DFT results

[DFT-LDA] Al6PAs5 (Cm), neutral As vacancy (site 1 of 5), 24-atom cell, from the pure elements: formation energy E_f = 3.8 eV